rhombohedral ScInO₃ (R-3c, No. 167) by r2SCAN => harmonic mean of the directional hole effective masses 0.829 m_0
cubic plumbous fluoride (PbF₂) (Fm-3m, No. 225), at 2.5 gigapascals by LDA (remark: doubtful) => harmonic mean of the directional hole effective masses 4.523 m_0